Calculated properties

gas-phase dissociative electron attachment e⁻ + InMe2(acac) → InMe(acac)⁻ + CH3, acac: acetylacetonato / ωB97M-V//ωB97X-D3(BJ) (remark: not checked against measurements) / thermochemical threshold energy at 0 K: 1.30 eV
the gas-phase dissociation GaMe(CF3)⁻ → GaMe + CF3⁻ / ωB97M-V//ωB97X-D3(BJ) (remark: not checked against measurements) / dissociation energy at 0 K: 1.51 eV
two-atom system of uncharged Kr and Mo in free space, lowest electronic state found, head-on collision, by centre-of-mass energy / scalar-relativistic LDA (remark: not checked against measurements) / distance of closest approach (at 1 eV): 2.313 Å / distance of closest approach (at 3 eV): 2.015 Å / distance of closest approach (at 10 eV): 1.717 Å / distance of closest approach (at 30 eV): 1.451 Å / distance of closest approach (at 100 eV): 1.153 Å / distance of closest approach (at 300 eV): 0.896 Å
amorphous Al2O3 with 7.2 OH/nm², methylsilane adsorbed, 1.11 nm² cell, gas at 10 Pa / transition-state theory on ωB97M-V//r²SCAN+rVV10 (remark: not checked against measurements; includes a surface proton's move; one patch of a glass that a learned potential made; the slab has a lower form) / log10 of the equilibrium fractional coverage by the intact molecule, ignoring reactions (250 °C): -6.5
AlEt3 adsorbed on amorphous HfO2 with 6.7 OH per nm², coverage 0.84 per nm², intact / ωB97M-V//r²SCAN+rVV10 (remark: not checked against measurements; one small patch, and a learned potential made the glass; counts from the monomer, though the vapour can be largely dimers) / adsorption energy (negative if bound): -2.00 eV
hexagonal wurtzite GaN with a cation-site Be fraction of 8.33% and an anion-site O fraction of 8.33%, stress-free, one quasi-random Ga44Be4N44O4 cell / r²SCAN+rVV10 (remark: not checked against measurements) / electromechanical coupling kt²: 2.3 %
bare Mo(110) surface, reaction Ru(EtCp)2 → Ru(EtCp)* + EtCp* (Ru(EtCp)2 = bis(ethylcyclopentadienyl)ruthenium) at a full inhibitor layer of butylphosphonic acid (bound by BuPO3H2 → PC4H10O3* + ½ H2; 5.9 per nm²), 1.54 nm² cell, gas at 10 Pa / transition-state theory on optB88-vdW//r²SCAN+rVV10 (remark: not checked against measurements; a structure isn't fully relaxed; a surface atom is drawn up, over an unknown barrier; from a constrained structure, not a true saddle; its electronic state is in doubt; the final products' energy is unknown; with estimated vibrations) / log10 of the net rate per site in s⁻¹, ignoring competing reactions (150 °C): -101.2 / log10 of the net rate per site in s⁻¹, ignoring competing reactions (250 °C): -82.1 / log10 of the net rate per site in s⁻¹, ignoring competing reactions (350 °C): -69.2
gas-phase dissociative electron attachment e⁻ + Ge(NMe2)4 → Ge(NMe2)3 + NMe2⁻ / r²SCAN-D4//ωB97X-D3(BJ) (remark: not checked against measurements) / thermochemical threshold energy at 0 K: 2.26 eV
dissociation of adsorbed AlBrI into adsorbed AlI and Br on the Al/Sc-terminated Al3Sc(111) surface / harmonic transition-state theory on r²SCAN+rVV10//rev-vdW-DF2 (remark: the same calculation in rev-vdW-DF2 missed its lab check on barriers) / log10 of the forward rate constant in s⁻¹ (200 °C): 10.8 / log10 of the forward rate constant in s⁻¹ (300 °C): 11.1 / log10 of the forward rate constant in s⁻¹ (400 °C): 11.3 / log10 of the backward rate constant in s⁻¹ (300 °C, per site at unit coverages): 9.4
a-InGaZnO4 cooled at a rate of 3 × 10¹² K/s, Ga atom (bonded to 4 O; 2.34 Å from the defect) at interstitial H (charge +1; as a hydroxyl; nearest metals Ga at 2.3 Å, In at 2.5 Å, In at 2.8 Å, In at 3.1 Å and Zn at 3.2 Å) / LAK on r²SCAN geometries (remark: such values missed their lab check; a learned potential made the glass) / quadrupole coupling C_Q of ⁷¹Ga: 16.2 MHz
dissociation of adsorbed N(CH3)2 into adsorbed CH3NCH2 and H on the Al/Rh-terminated RhAl(110) surface / optB88-vdW//rev-vdW-DF2 (remark: the same calculation in rev-vdW-DF2 missed its lab check) / activation barrier from the adsorbed reactant: 0.69 eV
3C-GaP, aluminum in an interstitial position (Al_i) / r²SCAN (remark: the guest may have taken a host atom's site) / Bader charge of the Al atom (defect charge +1): 2.21 e